Relaxed structures from a DFT study of an As vacancy near the interface of HfO2 on In-terminated InAs(001)

They can include metastable forms and reference structures, such as a clean host or a free molecule. Learned potentials proposed many of the starting structures, and made any amorphous part.

A periodic cell (As39H2Hf42In48O95, charge -1), relaxed in r2SCAN:
226
Lattice="12.2171 0 0 0 12.2171 0 -0.5656 0.4822 28.2393" pbc="T T T"
O 0.901 0.739 0.054
In 12.047 2.752 0.269
In 5.917 3.321 0.291
In 8.599 6.872 0.451
In 9.27 11.877 0.47
In 2.867 0.096 0.789
In 2.762 6.523 0.783
As 1.209 4.627 1.726
As 10.628 7.983 1.657
As 7.344 10.783 1.826
As 10.339 1.615 1.85
As 7.383 4.912 1.855
As 4.548 8.023 1.876
As 4.599 1.673 1.962
As 1.283 10.686 2.067
In 11.877 6.216 3.211
In 2.916 3.25 3.267
In 11.957 0.145 3.393
In 8.824 3.179 3.423
In 8.98 9.272 3.35
In 6.01 0.129 3.522
In 5.929 6.443 3.512
In 2.904 9.257 3.515
As 1.309 1.757 4.788
As 10.392 4.764 4.848
As 1.308 7.621 4.815
As 4.393 4.758 4.87
As 10.451 10.825 4.92
As 4.377 10.871 4.97
As 7.561 1.507 5.139
As 7.374 8.045 5.097
In 2.784 0.225 6.347
In 12.002 3.257 6.341
In 12.068 9.249 6.298
In 5.909 3.17 6.383
In 2.833 6.211 6.428
In 8.89 6.321 6.398
In 5.847 9.702 6.846
In 9.045 11.983 6.884
As 4.331 1.684 7.904
As 10.577 1.686 7.901
As 7.388 4.759 7.912
As 4.348 7.775 7.916
As 10.512 7.794 7.87
As 1.355 10.796 7.869
As 1.268 4.752 7.963
In 5.821 11.919 8.962
In 9.099 9.69 9.093
In 8.946 3.168 9.337
In -0.125 12.352 9.407
In 2.857 3.252 9.462
In 11.954 6.303 9.51
In 5.929 6.353 9.465
In 2.827 9.25 9.473
As 7.328 1.471 10.55
As 7.543 7.981 10.814
As 1.314 1.703 10.944
As 10.357 4.763 10.944
As 4.405 10.774 10.938
As 4.354 4.836 10.984
As 10.692 10.73 10.963
As 1.301 7.789 11.074
In 8.929 12.279 12.085
In 6.011 3.171 12.166
In 11.903 3.208 12.388
In 2.863 12.347 12.364
In 8.895 6.367 12.49
In 5.989 9.309 12.509
In 2.819 6.309 12.644
In -0.031 9.342 12.769
As 4.514 1.672 13.669
As 10.199 1.668 13.703
As 7.723 10.818 13.872
As 1.226 4.599 14.027
As 7.336 4.662 13.991
As 10.531 7.672 14.159
As 4.339 7.945 14.153
As 1.525 11.058 14.228
In 6.024 12.352 15.105
In 3.077 3.158 15.218
In 11.819 0.43 15.288
In 5.613 6.044 15.441
In 8.524 2.743 15.465
In 11.491 5.564 15.506
In 9.362 9.507 15.642
In 3.251 9.721 15.926
O 3.916 4.898 16.049
O 11.062 10.804 16.029
O 10.059 4.143 16.127
O 5.175 10.815 16.221
O 6.692 1.711 16.432
O 2.727 1.706 16.604
O -0.146 2.004 16.772
H 8.234 9.336 16.939
O 9.421 1.703 17.176
O 1.573 9.266 17.301
O 5.629 6.325 17.618
O 10.921 8.344 17.588
O 11.781 5.37 17.685
O 8.434 6.54 17.655
Hf -0.274 10.106 17.72
Hf 10.706 3.226 17.819
O 4.133 9.059 17.804
Hf 1.452 1.692 18.017
Hf 3.869 5.305 18.052
Hf 5.683 10.373 18.176
Hf 5.845 1.824 18.262
O 4.704 3.373 18.297
O 0.786 11.949 18.29
O 2.281 3.929 18.536
Hf 10.238 6.726 18.507
O 7.531 11.407 18.521
O 4.907 12.297 18.487
O 10.121 10.898 18.609
O 2.294 6.552 18.684
Hf 9.084 0.501 18.789
Hf 7.071 6.809 18.983
O 6.909 8.889 18.999
Hf 2.575 8.688 19.07
O 0.11 3.091 19.199
O 9.747 4.594 19.151
O 7.555 2.037 19.262
Hf 0.767 5.162 19.429
O 10.03 2.125 19.64
O 2.605 1.313 19.672
O 0.461 9.619 19.669
Hf 8.64 9.968 19.723
O 2.899 10.603 19.745
O 9.022 7.788 19.865
O 4.362 5.137 20.032
O 11.759 6.862 19.978
O 7.234 5.086 20.076
Hf 3.48 3.234 20.217
O 4.34 7.927 20.18
O 5.337 10.471 20.242
Hf 8.464 3.51 20.318
O 5.054 1.908 20.419
Hf 1.214 11.499 20.397
Hf 4.234 12.143 20.455
O 11.729 12.532 20.58
O 9.003 11.859 20.736
O 2.14 4.914 20.978
Hf 11.53 2.384 21.105
O 1.839 7.869 21.107
O 10.22 9.545 21.237
Hf -0.06 8.421 21.266
O -0.296 4.546 21.39
Hf 3.461 6.521 21.404
O 6.876 7.317 21.482
Hf 5.612 8.917 21.498
O 7.669 9.782 21.7
O 1.218 2.528 21.829
O 2.639 12.18 21.819
O 5.799 12.361 21.906
O 9.717 3.247 21.986
O 6.968 3.299 22.031
O 8.879 5.867 22.045
Hf 8.871 7.97 22.019
Hf 10.563 11.52 22.085
O 0.394 10.456 22.169
O 3.722 2.928 22.266
Hf 6.904 5.316 22.337
O 4.996 5.616 22.503
Hf 5.501 1.977 22.598
O 11.17 1.178 22.711
O 10.857 7.458 22.654
Hf 10.558 5.103 22.812
O 4.227 8.064 22.776
Hf 1.417 4.475 22.877
Hf 2.312 1.462 23.222
O 5.576 10.118 23.235
Hf 7.14 11.424 23.174
O 2.728 5.894 23.304
O 9.024 12.264 23.413
O 0.084 5.638 23.834
Hf 9.823 1.952 23.992
O 8.6 8.07 23.981
O 4.079 1.064 24.087
O 6.692 1.078 24.095
O 11.08 3.52 24.134
O 10.831 10.628 24.051
O 1.01 0.431 24.349
O 1.879 3.174 24.317
O 6.854 5.363 24.348
Hf 4.528 6.156 24.419
Hf 0.714 10.598 24.379
Hf 4.261 9.263 24.563
O 9.825 5.753 24.683
O 0.384 8.593 24.705
O 2.737 10.586 24.712
Hf 10.591 7.838 24.809
O 8.373 3.039 24.892
O 7.749 10.543 24.974
O 5.761 7.826 25.068
O 3.188 7.655 25.258
O 4.133 4.543 25.397
O 10.634 0.957 25.532
Hf 11.584 4.816 25.721
Hf 7.475 8.588 25.742
Hf 9.606 11.213 25.668
Hf 8.256 4.883 25.901
Hf 6.994 1.841 25.965
Hf 3.899 12.256 26
Hf 1.351 7.378 26.116
O 9.704 9.139 26.051
O 5.036 10.439 26.064
O 1.376 5.345 26.189
Hf 0.346 1.012 26.305
Hf 2.549 3.676 26.293
O 11.53 6.827 26.255
O 0.213 11.116 26.327
O 2.424 1.46 26.477
O 0.258 3.129 26.576
O 8.085 6.761 26.64
O 8.212 0.503 26.652
O 5.276 1.247 26.684
O 6.905 3.659 26.995
O 10.023 4.351 26.963
H 2.891 6.732 27.42
O 6.92 8.905 27.676
O 10.077 11.187 27.677
O 1.009 8.458 27.758
O 3.48 11.498 27.858
O 3.407 4.078 27.977
In -0.411 10.024 28.196
In 5.175 10.122 28.235

A periodic cell (As39H2Hf42In48O95, charge +1), relaxed in r2SCAN:
226
Lattice="12.2171 0 0 0 12.2171 0 -0.5656 0.4822 28.2393" pbc="T T T"
O 0.835 0.734 0.035
In 11.994 2.755 0.235
In 5.875 3.255 0.197
In 8.596 6.901 0.421
In 9.271 11.901 0.448
In 2.812 0.115 0.734
In 2.727 6.526 0.771
As 10.635 7.992 1.641
As 1.163 4.636 1.71
As 7.358 4.889 1.708
As 7.336 10.784 1.787
As 10.333 1.618 1.863
As 4.527 1.679 1.927
As 4.493 8.052 1.872
As 1.212 10.732 2.07
In 2.844 3.238 3.238
In 11.873 6.235 3.211
In 8.83 3.285 3.295
In 5.859 6.322 3.329
In 9.023 9.343 3.28
In 5.996 0.148 3.413
In 11.863 0.129 3.475
In 2.83 9.293 3.487
As 1.314 1.699 4.816
As 10.418 4.737 4.835
As 4.284 4.811 4.819
As 1.216 7.708 4.849
As 7.505 7.788 4.845
As 7.436 1.719 4.935
As 4.38 10.915 4.936
As 10.236 10.908 5.059
In 5.648 9.038 6.154
In 11.96 3.171 6.334
In 5.803 3.254 6.31
In 11.965 9.351 6.329
In 2.804 0.223 6.423
In 2.722 6.22 6.406
In 8.909 6.205 6.426
In 8.561 12.308 6.763
As 10.465 1.617 7.884
As 4.385 1.708 7.909
As 7.39 4.683 7.912
As 4.327 7.709 7.949
As 10.518 7.739 7.879
As 1.359 10.78 7.877
As 1.255 4.678 7.953
In 6.256 12.312 8.961
In 9.05 3.231 9.4
In 5.915 6.218 9.446
In -0.175 12.315 9.352
In 2.858 3.21 9.473
In -0.151 6.293 9.517
In 2.927 9.351 9.487
In 9.316 8.944 9.823
As 7.457 1.665 10.754
As 4.647 10.89 10.761
As 1.3 1.634 10.903
As 4.31 4.818 11.008
As 10.453 4.806 10.99
As 10.709 10.75 11.044
As 7.392 7.717 11.078
As 1.378 7.851 11.054
In 8.908 12.255 12.208
In 5.986 3.251 12.28
In 2.961 12.325 12.271
In 11.961 3.171 12.394
In 5.967 9.411 12.578
In 8.938 6.222 12.671
In 2.816 6.331 12.665
In 0.047 9.345 12.825
As 4.525 1.648 13.682
As 10.24 1.674 13.721
As 1.272 4.575 14.021
As 7.771 10.754 13.968
As 7.323 4.645 14.118
As 10.608 7.643 14.181
As 4.327 7.975 14.157
As 1.601 11.089 14.192
In 6.054 12.337 15.12
In 3.121 3.158 15.244
In 11.856 0.433 15.298
In 8.548 2.714 15.499
In 11.554 5.527 15.519
In 5.613 6.107 15.485
In 9.5 9.357 15.829
In 3.256 9.735 15.947
O 11.135 10.791 16.02
O 10.089 4.135 16.121
O 3.931 4.921 16.051
O 5.173 10.814 16.224
O 6.709 1.697 16.436
O 2.751 1.707 16.618
O -0.121 2.008 16.773
H 8.171 9.352 16.925
O 9.447 1.697 17.18
O 1.585 9.27 17.305
O 10.882 8.375 17.549
O 5.63 6.352 17.636
O 8.441 6.558 17.644
O 11.8 5.379 17.684
Hf -0.229 10.147 17.745
Hf 10.724 3.227 17.826
O 4.141 9.06 17.811
Hf 1.471 1.707 18.028
Hf 3.876 5.311 18.065
Hf 5.69 10.377 18.183
Hf 5.851 1.829 18.267
O 4.711 3.38 18.29
O 0.798 11.954 18.287
O 2.29 3.932 18.541
Hf 10.244 6.725 18.498
O 7.537 11.41 18.525
O 4.914 12.301 18.489
O 10.124 10.9 18.593
O 2.301 6.555 18.692
Hf 9.089 0.505 18.796
Hf 7.086 6.821 18.993
O 6.916 8.897 19.008
O 9.756 4.608 19.139
Hf 2.59 8.688 19.086
O 0.121 3.097 19.201
O 7.566 2.046 19.257
Hf 0.777 5.171 19.44
O 10.038 2.136 19.638
O 2.611 1.313 19.683
O 0.472 9.622 19.678
Hf 8.646 9.973 19.724
O 2.902 10.611 19.747
O 9.031 7.786 19.86
O 4.371 5.139 20.04
O 11.763 6.878 19.963
O 7.241 5.09 20.073
Hf 3.488 3.239 20.225
O 4.339 7.93 20.185
O 5.339 10.473 20.244
Hf 8.473 3.519 20.315
O 5.064 1.917 20.416
Hf 1.227 11.505 20.422
Hf 4.242 12.147 20.456
O 11.737 12.534 20.571
O 9.01 11.861 20.733
O 2.148 4.916 20.986
Hf 11.54 2.386 21.105
O 1.841 7.866 21.115
O 10.226 9.547 21.232
Hf -0.057 8.422 21.271
O -0.291 4.556 21.385
Hf 3.465 6.524 21.415
O 6.879 7.319 21.471
Hf 5.615 8.921 21.499
O 7.674 9.785 21.698
O 1.225 2.534 21.832
O 2.651 12.181 21.83
O 5.802 12.367 21.902
O 9.724 3.249 21.985
O 6.977 3.303 22.027
O 8.88 5.868 22.043
Hf 8.875 7.972 22.014
Hf 10.567 11.523 22.084
O 0.401 10.463 22.172
O 3.731 2.927 22.27
Hf 6.904 5.321 22.331
O 4.997 5.621 22.514
Hf 5.512 1.985 22.592
O 11.179 1.178 22.708
O 10.856 7.458 22.651
Hf 10.562 5.11 22.808
O 4.226 8.071 22.778
Hf 1.417 4.48 22.881
Hf 2.32 1.468 23.223
O 5.579 10.122 23.234
Hf 7.145 11.423 23.161
O 2.731 5.895 23.316
O 9.026 12.27 23.405
O 0.084 5.649 23.833
Hf 9.819 1.964 23.97
O 8.598 8.076 23.977
O 10.83 10.631 24.044
O 4.08 1.072 24.106
O 6.692 1.079 24.089
O 11.087 3.526 24.129
O 1.013 0.439 24.348
O 1.884 3.177 24.321
O 6.857 5.37 24.347
Hf 4.527 6.161 24.431
Hf 0.717 10.605 24.374
Hf 4.256 9.274 24.556
O 9.825 5.754 24.682
O 0.38 8.6 24.698
O 2.733 10.594 24.715
Hf 10.588 7.846 24.807
O 8.376 3.046 24.887
O 7.749 10.551 24.967
O 5.756 7.837 25.068
O 3.187 7.666 25.263
O 4.135 4.557 25.431
O 10.62 0.968 25.52
Hf 11.582 4.828 25.715
Hf 7.473 8.599 25.725
Hf 9.603 11.22 25.654
Hf 6.992 1.844 25.947
Hf 8.249 4.894 25.882
O 9.705 9.149 26.049
Hf 3.901 12.279 26.003
Hf 1.346 7.392 26.105
O 5.032 10.463 26.058
O 1.371 5.361 26.184
Hf 0.324 1.024 26.282
Hf 2.528 3.687 26.293
O 11.524 6.837 26.254
O 0.201 11.127 26.322
O 2.411 1.459 26.51
O 8.205 0.509 26.646
O 0.261 3.142 26.574
O 8.094 6.776 26.625
O 5.267 1.286 26.706
O 6.899 3.663 26.968
O 10.026 4.347 26.969
H 2.887 6.739 27.426
O 6.905 8.918 27.666
O 10.064 11.19 27.674
O 0.998 8.472 27.753
O 3.466 11.499 27.864
O 3.353 4.086 28
In -0.423 10.034 28.169
In 5.149 10.117 28.207

A periodic cell (As39H2Hf42In48O95, charge +1), relaxed in r2SCAN:
226
Lattice="12.2171 0 0 0 12.2171 0 -0.5656 0.4822 28.2393" pbc="T T T"
O 0.858 0.729 0.048
In 12.012 2.746 0.237
In 5.9 3.239 0.208
In 8.609 6.856 0.421
In 9.292 11.883 0.448
In 2.858 0.113 0.715
In 2.754 6.503 0.763
As 10.66 7.945 1.615
As 1.203 4.604 1.71
As 7.407 4.82 1.745
As 7.352 10.772 1.786
As 10.358 1.593 1.865
As 4.576 1.656 1.944
As 4.538 8.009 1.863
As 1.284 10.701 2.035
In 2.889 3.216 3.245
In 11.891 6.191 3.196
In 9.042 9.303 3.24
In 5.89 6.272 3.329
In 6.036 0.128 3.449
In 11.957 0.118 3.408
In 8.838 3.173 3.38
In 2.881 9.26 3.471
As 1.347 1.689 4.816
As 4.357 4.737 4.848
As 10.432 4.704 4.834
As 1.292 7.634 4.807
As 7.528 7.762 4.822
As 10.398 10.822 4.936
As 4.404 10.889 4.949
As 7.523 1.532 5.09
In 5.68 9.004 6.151
In 5.918 3.203 6.346
In 11.985 3.16 6.336
In 12.015 9.229 6.283
In 2.777 0.153 6.418
In 2.771 6.167 6.402
In 8.97 6.227 6.418
In 8.856 11.99 6.809
As 10.482 1.617 7.885
As 4.279 1.776 7.88
As 7.374 4.763 7.913
As 4.317 7.715 7.944
As 10.461 7.821 7.888
As 1.276 10.791 7.873
As 1.192 4.748 7.956
In 8.933 9.624 9.135
In 9.008 3.254 9.314
In 2.822 9.326 9.421
In 12.02 12.355 9.428
In 2.786 3.315 9.486
In 5.933 6.322 9.507
In 11.954 6.367 9.516
In 5.625 0.431 9.634
As 7.495 1.738 10.843
As 1.283 1.701 10.932
As 7.493 7.966 10.868
As 10.616 10.7 10.923
As 10.391 4.81 10.958
As 4.313 4.865 11.011
As 1.331 7.847 11.05
As 4.407 10.781 10.965
In 8.955 12.223 12.21
In 5.99 3.353 12.349
In 11.912 3.224 12.403
In 2.82 12.373 12.401
In 8.909 6.383 12.519
In 6.017 9.346 12.595
In 2.793 6.354 12.667
In -0.044 9.367 12.754
As 4.51 1.687 13.675
As 10.209 1.698 13.725
As 1.243 4.608 14.03
As 7.747 10.788 13.979
As 7.376 4.759 14.105
As 10.564 7.67 14.157
As 4.315 7.982 14.162
As 1.494 11.069 14.236
In 6.022 12.365 15.121
In 3.095 3.178 15.246
In 11.801 0.45 15.32
In 8.523 2.743 15.5
In 11.51 5.554 15.514
In 5.606 6.118 15.489
In 9.46 9.381 15.812
In 3.243 9.741 15.947
O 11.085 10.805 16.043
O 10.068 4.145 16.129
O 3.924 4.93 16.053
O 5.151 10.833 16.222
O 6.698 1.733 16.428
O 2.735 1.714 16.609
O -0.134 2.018 16.779
H 8.155 9.333 16.934
O 9.437 1.701 17.179
O 1.578 9.271 17.304
O 10.878 8.37 17.543
O 5.624 6.355 17.641
O 11.789 5.38 17.683
O 8.435 6.553 17.651
Hf -0.244 10.14 17.742
Hf 10.714 3.234 17.83
O 4.139 9.063 17.807
Hf 1.462 1.706 18.026
Hf 3.871 5.314 18.067
Hf 5.688 10.38 18.18
Hf 5.85 1.838 18.27
O 4.704 3.383 18.293
O 0.79 11.954 18.282
O 2.285 3.935 18.542
Hf 10.239 6.727 18.501
O 7.538 11.41 18.521
O 4.918 12.308 18.486
O 10.123 10.896 18.61
O 2.295 6.557 18.691
Hf 9.09 0.504 18.797
Hf 7.08 6.818 18.999
O 6.909 8.897 19.014
O 9.753 4.609 19.149
Hf 2.588 8.689 19.083
O 0.117 3.099 19.201
O 7.566 2.045 19.26
Hf 0.772 5.171 19.439
O 10.037 2.136 19.64
O 2.608 1.313 19.678
O 0.468 9.622 19.674
Hf 8.641 9.972 19.729
O 2.901 10.613 19.74
O 9.028 7.789 19.861
O 4.367 5.139 20.042
O 11.761 6.879 19.964
O 7.237 5.085 20.075
Hf 3.482 3.24 20.226
O 4.338 7.929 20.181
O 5.337 10.475 20.239
Hf 8.473 3.515 20.322
O 5.061 1.918 20.414
Hf 1.225 11.505 20.414
Hf 4.241 12.149 20.452
O 11.733 12.532 20.568
O 9.004 11.861 20.741
O 2.145 4.918 20.987
Hf 11.542 2.383 21.106
O 1.842 7.869 21.114
O 10.226 9.544 21.239
Hf -0.056 8.422 21.27
O -0.289 4.553 21.386
Hf 3.465 6.524 21.416
O 6.881 7.315 21.471
Hf 5.617 8.92 21.492
O 7.676 9.779 21.699
O 1.229 2.532 21.83
O 2.651 12.179 21.826
O 5.806 12.366 21.897
O 9.729 3.242 21.989
O 6.98 3.298 22.028
O 8.883 5.861 22.041
Hf 8.878 7.966 22.015
Hf 10.57 11.519 22.085
O 0.405 10.462 22.169
O 3.732 2.925 22.271
Hf 6.906 5.317 22.33
O 5 5.618 22.514
Hf 5.514 1.98 22.593
O 10.861 7.451 22.649
O 11.191 1.171 22.71
Hf 10.566 5.104 22.808
O 4.23 8.07 22.773
Hf 1.421 4.475 22.884
Hf 2.323 1.463 23.222
O 5.583 10.121 23.227
Hf 7.15 11.42 23.157
O 2.735 5.89 23.318
O 9.034 12.264 23.414
O 0.09 5.646 23.835
Hf 9.838 1.954 23.979
O 8.605 8.061 23.978
O 10.842 10.627 24.046
O 4.083 1.067 24.102
O 6.694 1.07 24.087
O 11.103 3.518 24.127
O 1.892 3.17 24.323
O 6.863 5.356 24.346
O 1.025 0.432 24.357
Hf 4.533 6.149 24.432
Hf 0.728 10.597 24.373
Hf 4.269 9.263 24.552
O 9.832 5.742 24.683
O 0.39 8.591 24.697
O 2.747 10.586 24.714
Hf 10.598 7.832 24.805
O 8.386 3.03 24.884
O 7.758 10.538 24.961
O 5.768 7.825 25.061
O 3.199 7.657 25.26
O 4.142 4.546 25.431
O 10.634 0.956 25.528
Hf 11.593 4.815 25.716
Hf 7.482 8.587 25.725
Hf 9.611 11.207 25.652
Hf 7.005 1.828 25.946
Hf 8.257 4.877 25.878
O 9.713 9.136 26.046
O 5.056 10.448 26.05
Hf 3.917 12.259 25.994
Hf 1.358 7.377 26.099
O 1.381 5.345 26.188
Hf 0.336 1.006 26.294
Hf 2.541 3.672 26.295
O 11.535 6.825 26.254
O 0.22 11.111 26.324
O 2.427 1.438 26.523
O 8.217 0.492 26.647
O 0.273 3.127 26.572
O 8.096 6.756 26.622
O 5.279 1.271 26.7
O 6.911 3.646 26.967
O 10.038 4.334 26.968
H 2.908 6.717 27.415
O 6.922 8.89 27.672
O 10.083 11.173 27.672
O 1.02 8.449 27.751
O 3.5 11.479 27.856
O 3.376 4.056 28.001
In -0.406 10.008 28.163
In 5.174 10.098 28.204

A periodic cell (As39H2Hf42In48O95, charge +1), relaxed in r2SCAN:
226
Lattice="12.2171 0 0 0 12.2171 0 -0.5656 0.4822 28.2393" pbc="T T T"
O 0.84 0.729 0.038
In 12.008 2.76 0.236
In 5.899 3.307 0.22
In 8.618 6.883 0.414
In 9.274 11.886 0.452
In 2.84 0.128 0.712
In 2.753 6.532 0.769
As 10.682 7.952 1.601
As 1.196 4.633 1.706
As 10.342 1.615 1.845
As 7.368 4.923 1.755
As 7.349 10.781 1.806
As 4.537 1.705 1.906
As 4.524 8.049 1.865
As 1.3 10.715 2.062
In 11.908 6.219 3.212
In 9.054 9.267 3.235
In 2.877 3.26 3.251
In 8.842 3.271 3.292
In 5.938 0.143 3.405
In 11.951 0.147 3.387
In 5.895 6.401 3.401
In 2.918 9.293 3.527
As 1.331 1.716 4.806
As 10.424 4.731 4.828
As 4.345 4.806 4.839
As 1.276 7.69 4.837
As 7.444 1.676 4.914
As 7.492 7.905 4.898
As 10.384 10.845 4.901
As 4.459 10.867 4.994
In 2.809 0.167 6.345
In 11.938 3.144 6.334
In 5.894 3.261 6.319
In 12.02 9.323 6.302
In 2.878 6.327 6.418
In 8.906 6.255 6.358
In 6.316 9.72 6.518
In 8.581 12.029 6.495
As 10.357 1.508 7.787
As 4.276 1.789 7.845
As 4.545 7.947 7.801
As 1.261 4.755 7.884
As 7.388 4.759 7.906
As 10.521 7.746 7.852
As 1.349 10.796 7.87
In 9.018 3.213 9.28
In 11.991 12.325 9.313
In 5.843 6.313 9.394
In 2.9 9.259 9.383
In 2.769 3.286 9.459
In -0.184 6.278 9.492
In 5.608 0.401 9.57
In 9.288 8.94 9.778
As 7.483 1.704 10.797
As 1.247 1.65 10.876
As 10.405 4.768 10.938
As 4.298 4.845 10.976
As 1.349 7.834 11.028
As 10.684 10.743 11.014
As 4.418 10.762 10.956
As 7.369 7.729 11.067
In 8.896 12.212 12.226
In 5.968 3.312 12.302
In 11.921 3.179 12.38
In 2.808 12.353 12.363
In 8.923 6.217 12.63
In 2.787 6.322 12.645
In 5.988 9.372 12.657
In 0.019 9.337 12.798
As 4.489 1.666 13.655
As 10.205 1.675 13.714
As 1.244 4.57 14.011
As 7.751 10.766 14.013
As 7.324 4.666 14.134
As 10.589 7.628 14.161
As 4.288 7.957 14.168
As 1.517 11.072 14.247
In 6.004 12.355 15.117
In 3.098 3.162 15.243
In 11.789 0.432 15.322
In 8.527 2.704 15.506
In 11.531 5.518 15.517
In 5.593 6.107 15.493
In 9.5 9.307 15.861
In 3.24 9.726 15.957
O 11.096 10.777 16.037
O 10.069 4.125 16.124
O 3.914 4.917 16.053
O 5.143 10.819 16.222
O 6.689 1.704 16.43
O 2.74 1.704 16.612
O -0.134 2.006 16.774
H 8.134 9.321 16.909
O 9.441 1.681 17.177
O 1.575 9.259 17.309
O 10.87 8.362 17.54
O 5.62 6.345 17.64
O 8.433 6.551 17.648
O 11.788 5.368 17.682
Hf 10.712 3.222 17.83
O 4.137 9.053 17.813
Hf -0.236 10.144 17.751
Hf 1.463 1.701 18.025
Hf 3.866 5.304 18.069
Hf 5.683 10.373 18.183
Hf 5.843 1.827 18.272
O 4.7 3.374 18.29
O 0.787 11.946 18.279
O 2.28 3.925 18.541
Hf 10.235 6.713 18.505
O 7.533 11.402 18.522
O 4.91 12.297 18.489
O 10.117 10.885 18.602
O 2.292 6.548 18.692
Hf 9.084 0.493 18.8
Hf 7.077 6.814 18.998
O 6.907 8.891 19.01
O 9.75 4.603 19.144
Hf 2.585 8.68 19.091
O 0.113 3.09 19.198
O 7.562 2.038 19.255
Hf 0.769 5.164 19.441
O 10.032 2.131 19.637
O 2.603 1.303 19.678
O 0.464 9.616 19.678
Hf 8.637 9.965 19.732
O 2.896 10.606 19.744
O 9.026 7.782 19.86
O 4.364 5.129 20.041
O 11.759 6.875 19.962
O 7.236 5.081 20.071
Hf 3.477 3.231 20.228
O 4.336 7.923 20.183
O 5.333 10.468 20.241
Hf 8.466 3.509 20.32
O 5.056 1.911 20.414
Hf 1.223 11.5 20.425
Hf 4.237 12.142 20.457
O 11.732 12.528 20.566
O 9.005 11.855 20.735
O 2.142 4.915 20.984
Hf 11.538 2.379 21.105
O 1.84 7.864 21.113
O 10.223 9.54 21.237
Hf -0.06 8.418 21.275
O -0.294 4.548 21.381
Hf 3.464 6.518 21.416
O 6.878 7.311 21.468
Hf 5.615 8.915 21.498
O 7.672 9.777 21.698
O 1.228 2.529 21.823
O 2.648 12.175 21.829
O 5.799 12.362 21.902
O 9.724 3.239 21.986
O 6.976 3.295 22.025
O 8.88 5.859 22.039
Hf 8.874 7.963 22.017
Hf 10.566 11.517 22.087
O 0.401 10.459 22.17
O 3.729 2.925 22.27
Hf 6.904 5.313 22.332
O 4.998 5.614 22.51
Hf 5.509 1.977 22.597
O 10.856 7.45 22.649
O 11.186 1.171 22.708
Hf 10.561 5.103 22.808
O 4.228 8.064 22.775
Hf 1.417 4.474 22.881
Hf 2.318 1.465 23.223
O 5.58 10.116 23.23
Hf 7.144 11.422 23.168
O 2.731 5.888 23.313
O 9.026 12.269 23.399
O 0.086 5.644 23.828
Hf 9.825 1.956 23.973
O 8.6 8.067 23.976
O 10.834 10.632 24.046
O 4.08 1.068 24.098
O 6.693 1.075 24.091
O 11.093 3.519 24.126
O 1.882 3.17 24.321
O 6.86 5.36 24.345
O 1.02 0.433 24.353
Hf 4.53 6.152 24.428
Hf 0.72 10.6 24.38
Hf 4.262 9.264 24.557
O 9.83 5.748 24.679
O 0.382 8.594 24.696
O 2.739 10.586 24.716
Hf 10.591 7.837 24.809
O 8.38 3.038 24.886
O 7.756 10.547 24.965
O 5.761 7.826 25.066
O 3.192 7.656 25.256
O 4.142 4.54 25.412
O 10.626 0.961 25.522
Hf 11.591 4.821 25.712
Hf 7.475 8.594 25.725
Hf 9.61 11.213 25.664
Hf 8.257 4.885 25.883
Hf 6.998 1.838 25.954
O 9.706 9.141 26.046
Hf 3.907 12.261 25.997
Hf 1.353 7.385 26.104
O 5.046 10.449 26.053
O 1.38 5.353 26.178
Hf 0.329 1.021 26.287
Hf 2.542 3.681 26.292
O 11.531 6.829 26.254
O 0.209 11.121 26.324
O 2.42 1.452 26.517
O 8.213 0.499 26.646
O 0.269 3.138 26.574
O 8.096 6.767 26.616
O 5.276 1.264 26.692
O 6.907 3.659 26.977
O 10.034 4.345 26.965
H 2.897 6.733 27.418
O 1.017 8.469 27.748
O 6.928 8.912 27.667
O 10.078 11.181 27.68
O 3.49 11.494 27.858
O 3.378 4.108 27.984
In -0.397 10.035 28.182
In 5.181 10.125 28.213
